First-principles data

wurtzite gallium monophosphide (P63mc) was studied in PBE, where its electron effective mass m* equals 0.18 m₀. Measurements on GaP (F-43m) find an electron mass of 0.35 m_e (298 K).